First-principles data

With HSE06 hybrid DFT, we obtain for the vacancy-H pair (V_Hf–Hᵢ) in monoclinic HfO₂ (space group No. 14) (total spin moment of 0 μB in the +1 charge state and 1 μB in the 0 charge state, with a metastable structure in the +1 charge state) (remark: may be a broken-symmetry spin state) a ΔQ in the one-dimensional configuration coordinate diagram (+1/0) of 3.18 amu^½ Å and a max. atomic displacement, +1/0 of 0.14 angstrom. Calculations on gas-phase ligand exchange between SnH₂(CH₃)₂ and SiH₄ to form SnH₃(CH₃) and SiH₃CH₃ with PW6B95-D3(BJ)//ωB97X-D3(BJ) (remark: not checked against measurements) yield an enthalpy of reaction at 298 K of -17.9 kJ/mol. Calculations on a freestanding 0.46-nm-diameter nanowire oriented along the [110] direction of PtAl₂ (space group No. 225) (4-atom Al₃Pt repeat unit) with r2SCAN meta-GGA (remark: not checked against measurements) yield a per-atom excess energy E_exc vs. bulk (0 K, extra atoms vs. Al metal) of 1.485 eV per atom and an excess energy normalised by nominal surface area (T = 0 K, extra atoms referred to aluminum metal) of 1.59 J m-2. With ωB97M-V/SMD//B3LYP-D4, we obtain for the reaction H₂O₂ + Si(OH)₂(OSiH₃)₂ → H₂O + Si(OH)(OOH)(OSiH₃)₂ in aqueous solution (pure water as a continuum only, non-dissociated solutes at 1 mol/L) (remark: checked against only a few measurements) a ΔrG(25 °C) of 25.1 kJ/mol and an Eel(products) − Eel(reactants) of 10.8 kJ/mol. Calculations on a Mg interstitial defect (Mgᵢ) in B3 AlP (defects of charge +2 at 1×10²⁰ cm⁻³, 300 K, single-mode relaxation time approximation, no scattering by free electrons or holes) with HSE06 (partly with r²SCAN force constants) + T-matrix and Boltzmann transport (remark: the same calculation in r2SCAN missed its lab check on dopants that give free carriers; the defect's scattering is probably a little low) yield a phonon frequency f_50 at 50% of the accumulated κph of 2.3 THz and a Λph at 50% cumulative κph of 430 nm. With HISS, we obtain for C on Hf's site near the interface of amorphous HfO2 on amorphous SiO2 (0.1 Å into the amorphous SiO2 from interface 2, at a site bonded to 7 O) (remark: one site in one model; shallow levels aren't counted; includes a wider rearrangement of the stack; its depth differs with its charge) a stable charge state at the a-HfO₂ VBM of 2 e and an equilibrium defect charge in the n-type limit, EF = EC of amorphous HfO₂ of -4 e. Calculations on substitutional Pb on the Al site (Pb_Al) in ordered In₀.₂₅Al₀.₇₅As (space group No. 215) (atomically ordered alloy) with r²SCAN with HSE06 band edges (remark: this method missed its lab check) yield a highest thermodynamically stable charge state of 1 e and a minimum stable charge q_min of -1 e. Calculations on the gas-phase reaction between Sn(CH₃)₄ and SiCl₂ yielding the insertion product Sn(SiCl₂CH₃)(CH₃)₃ with ωB97X-D3(BJ) yield a molar reaction entropy ΔrS at T = 298 K and p = 1 bar of -153.2 J/(mol K) and a ZPE correction to ΔH_rxn of 7.9 kJ/mol. With rev-vdW-DF2//r²SCAN+rVV10, we obtain for the etch step *RuF2 + *F → RuF3(g) (the Ru is an adatom, and takes F from the terrace) on Ru(101̄0) with its terrace covered by 4.4 F per nm² (periodic surface cell, 0.92 nm² in area) (remark: not checked against measurements; its electronic state is in doubt; r2SCAN+rVV10's magnetism here may be an artefact; the open-shell product is less sure) an Ea,overall (largest rise from any state to a later one, incl. desorption) of 4.79 eV. Calculations on interstitial H near the interface of amorphous La2O3 on amorphous SiO2 (1.8 Å into the amorphous La2O3 from interface 2, bonded to 1 O at charge +1, bonded to 3 La at charge -1) with HSE06 hybrid DFT (remark: one site in one model; a metastable level; the H stays a proton, with its electrons on the stack's own atoms; not converged with the cell's size; this method missed its lab check) yield a 0/-1 CTL referenced to the VBM of amorphous La₂O₃ of 1.81 eV, a thermodynamic transition level (0/-1), energy below the conduction band minimum of amorphous La₂O₃ of 2.91 eV, a 0/-1 CTL referenced to the VBM of amorphous SiO₂ of 3.95 eV and a thermodynamic transition level (0/-1), energy below the conduction band minimum of amorphous SiO₂ of 3.53 eV. Calculations on the gas-phase abstraction Co(Me-amd)2 + H → Co(CH3NC(CH2)NCH3)(Me-amd) + H2 (Me-amd: N,N'-dimethylacetamidinate) with ωB97X-D3(BJ) yield a C–H interatomic distance for the bond that reacts in the first reactant of 1.10 angstrom, a Mayer bond index for the C-H bond that reacts in the first reactant of 0.94, a Co partial charge in the first reactant (Hirshfeld scheme) of 0.37 e and a first-reactant Hirshfeld net charge on the reacting C of -0.11 e. Calculations on polar orthorhombic (Pca21) Hf₀.₇₅Zr₀.₂₅O₂ with Sr on 3.12% of the cation sites and compensating vacancies on 1.56% of the O sites (0 GPa, one Hf₂₃Zr₈SrO₆₃ quasirandom supercell, spatially uniform +P to −P switching, cross-plane oxygen motion through Pbcm) with DFT-LDA (remark: not checked against measurements) yield a transition-state energy for polarization switching, relative to the initial polar state of 152.0 meV per formula unit, a ΔE(reversed − initial), same dopant site occupancy of -1.6 meV per formula unit and a switched charge density along c divided by two (Ps) of 65.1 μC/cm2. With r²SCAN with HSE06 band edges, we obtain for Re on Y's site in YAG (Y3Al5O12) (space group Ia-3d) (remark: a charge may not be stable; the carriers may be the host's own) a highest thermodynamically stable charge state of 4 e. With r2SCAN meta-GGA, we obtain for arsenic-doped ZnSe (F-43m) with a dopant concentration of 3.4×10²⁰ atoms/cm³ (1.56% of the selenium replaced) (without spin-orbit coupling, periodic arrangement of neutral dopant atoms, undoped bulk r2SCAN cell dimensions) (remark: not checked against measurements; its carriers are neither clearly free nor bound; the valence band edge is ill-defined) a doping shift ΔEv of the lowest-energy component of the split VB edge of -0.172 eV, a spectral weight of the lowest sublevel of the split valence band edge of 33 %, a doping-induced shift of the second-lowest sublevel of the split valence band edge of 0.153 eV and a SW of the 2nd-lowest VBM sublevel of 66 %. Calculations on diffusion of Be-site In via Be vacancies in wurtzite BeO (path: the lowest for long-range travel within one plane, charge -1) with DFT (PBEsol) (remark: a rival form or path lies close; not checked against measurements) yield a lowest eigenvalue of the saddle-point elastic dipole tensor relative to the orientation-averaged ground state (positive for lattice expansion) of -2.8 eV, a ΔP2 (ΔP1 ≤ ΔP2 ≤ ΔP3), principal values of the saddle-point elastic dipole minus the orientation-averaged ground-state dipole, positive = expansive of 1.8 eV and a highest principal value of the activation elastic dipole tensor (saddle point minus orientation-averaged ground state, positive for expansion) of 12.0 eV. With DFT-LDA, we obtain for wurtzite GaN with Be on 25% of the cation sites and Zr on 25% of the cation sites (stress-free, one quasi-random Ga24Be12Zr12N48 cell) (remark: not checked against measurements) an a-axis lattice parameter of 3.203 angstrom and a lattice constant c of 4.953 angstrom.